Simulation summary

According to r2SCAN on HSE06 geometries, technetium at the magnesium position in periclase (MgO) (charge +3, spin 1, about D4h symmetry) has a N↑ − N↓ summed over all Mg atoms of 0.03 electrons, a N↑ − N↓ summed over all O atoms of 0.45 electrons and a N↑ − N↓ summed over all Tc atoms of 1.52 electrons.